Calculated properties

Formula & Symmetry & Theory & Result \\
\hline
C₁₀H₁₂La₂O₁₆ & P2₁/c & r2SCAN+rVV10 & shortest H–O bond length 0.97 angstrom; shortest H–C bond length 1.09 angstrom; shortest C–O bond length 1.25 angstrom; shortest La–O bond length 2.50 angstrom \\
Y₅SbSe₅ & C2/m & r2SCAN+rVV10 & shortest Y–Se bond length 2.84 angstrom; shortest Y–Sb bond length 2.91 angstrom \\
Ta₂Co₃Se₈ & Pbam & DFT (r2SCAN) & shortest Co–Se bond length 2.33 angstrom; shortest Ta–Se bond length 2.54 angstrom \\
Au₈Ag₂Sb & P4/mmm & DFT (r2SCAN) & shortest Au–Sb bond length 2.88 angstrom; shortest Ag–Au bond length 2.89 angstrom; shortest Au–Au distance 2.89 angstrom \\